| Formula | Symmetry | System | Theory | Energy measured from that of the C2 ordering with an unlike-pair fraction of 67% [meV/atom] |
|---|---|---|---|---|
| monoclinic SeS2 | C2 | P1 configuration, 67% heteroatomic pairs | DFT-LDA | 0.000 |